DFT results

BaCaTi2O6 [#38] | r2SCAN | vibrational free energy (50 K) 63 meV/atom | vibrational free energy (100 K) 61 meV/atom | vibrational free energy (200 K) 52 meV/atom | vibrational free energy (298 K) 34 meV/atom | vibrational free energy (600 K) -55 meV/atom | vibrational free energy (1000 K) -230 meV/atom